First-principles data

[DFT-HSE06] AlN, O–Y defect pair (O_N–Y_Al), charge 0, spin 1/2, about C1 symmetry, nucleus: Al with 4 N at 1.85 to 1.90 Å, 5.37 Å from the atom with the most spin (remark: this charge is never the stable one): quadrupole coupling eQVzz/h of ²⁷Al = -2.34 MHz, field-gradient asymmetry η = 0.23, net spin on the atom (in its Voronoi cell) = 0.005 electrons, net s spin on the atom (in its PAW sphere) = 0.002 electrons, net p spin on the atom (in its PAW sphere) = 0.001 electrons, net d spin on the atom (in its PAW sphere) = 0.001 electrons